When Y2O2Te (yttrium oxytelluride) [P-3m1] is calculated with HSE06, the calculated band gap is 1.47 eV.